Calculated properties

| crystal | case | method | remark | result |
|---|---|---|---|---|
| α-cristobalite SiO<sub>2</sub>(101) with 4.9 single Si-OH groups per nm² | reaction O-Mn(C5H5)* + N2H4 → O-Mn(NHNH2)* + CpH (co-reactant's ligand exchange; following O-H* + MnCp2 → O-Mn(C5H5)* + CpH; the grafted Mn is bonded to one O and one OH of the surface), slab model with a 1.63 nm² lateral cell | transition-state theory on RPBE//r²SCAN+rVV10 | r2SCAN+rVV10 missed its lab check on barriers; the reference surface isn't in its lowest form | log₁₀ of the rate of crossing the barrier from the gas, per free site, in s⁻¹, at p = 1 Torr and T = 100 °C -5.9; log₁₀ of the rate of crossing the barrier from the gas, per free site, in s⁻¹, at p = 1 Torr and T = 200 °C -4.6; log₁₀ of the rate of crossing the barrier from the gas, per free site, in s⁻¹, at p = 1 Torr and T = 300 °C -3.6; log₁₀ of the rate of crossing the barrier from the gas, per free site, in s⁻¹, at p = 1 Torr and T = 400 °C -3.0; common logarithm of the rate constant in s⁻¹ for the adsorbed reactant to cross the barrier at 100 °C 3.1; common logarithm of the rate constant in s⁻¹ for the adsorbed reactant to cross the barrier at 200 °C 5.0 |
| OH-covered a-InGaZnO<sub>4</sub> with 6.9 OH sites per nm² | reaction OH* + NH3 → NH2* + H2O (surface group's replacement), simulation box cross-sectional area: 1.16 nm2 | transition-state theory on HSE06-D3(BJ)//r²SCAN+rVV10 | not checked against measurements; a higher saddle may lie on the way; one patch of a glass that a learned potential made; the barrier may be largely the molecule's release from another site; the products lie above the transition state | base-10 logarithm of the forward reaction rate (s⁻¹ per vacant site) for the gaseous reactant at 1 Torr and 200 °C 1.7; base-10 logarithm of the forward reaction rate (s⁻¹ per vacant site) for the gaseous reactant at 1 Torr and 300 °C 1.6; base-10 logarithm of the forward reaction rate (s⁻¹ per vacant site) for the gaseous reactant at 1 Torr and 400 °C 1.6; lg(k/s⁻¹) for passage over the barrier from the adsorbed state at 100 °C 1.0; lg(k/s⁻¹) for passage over the barrier from the adsorbed state at 200 °C 3.4; lg(k/s⁻¹) for passage over the barrier from the adsorbed state at 300 °C 4.9 |
| fluorine-terminated α-phase Al<sub>2</sub>O<sub>3</sub>(0001), terminal F 5.1 nm⁻², bridging F 5.1 nm⁻² | etch step *AlF2 + HCl(g) → *AlF2-Cl + H (on 1 O) (HCl splitting its H-Cl bond), simulation box with 1.37 nm² in-plane area | transition-state theory on r²SCAN+rVV10 | not checked against measurements | base-10 logarithm of the reaction rate in s⁻¹ per unoccupied site, starting from the gaseous reactant at 1 Torr and 25 °C -1.3; base-10 logarithm of the reaction rate in s⁻¹ per unoccupied site, starting from the gaseous reactant at 1 Torr and 250 °C 0.3; base-10 logarithm of the reaction rate in s⁻¹ per unoccupied site, starting from the gaseous reactant at 1 Torr and 600 °C 1.3; log10 of the rate constant in s⁻¹ for passage from the adsorbed state through the TS at 25 °C 1.7; log10 of the rate constant in s⁻¹ for passage from the adsorbed state through the TS at 250 °C 6.4; log10 of the rate constant in s⁻¹ for passage from the adsorbed state through the TS at 600 °C 8.9 |
| 4H-SiC(11-20), otherwise H-terminated | reaction H(g) + F* → HF(g) (abstraction by a radical) at a surface Si atom, H bonded to a neighbouring C, A = 1.07 nm² per cell | transition-state theory on rev-vdW-DF2//r²SCAN+rVV10 | r2SCAN+rVV10 missed its lab check on barriers; a barrierless path may exist; a lower path may exist | log₁₀ of the rate of crossing the barrier from the gas, per free site, in s⁻¹, at p = 1 Torr and T = 1100 °C 1.7; log₁₀ of the rate of crossing the barrier from the gas, per free site, in s⁻¹, at p = 1 Torr and T = 1350 °C 2.4; log₁₀ of the rate of crossing the barrier from the gas, per free site, in s⁻¹, at p = 1 Torr and T = 1600 °C 2.9 |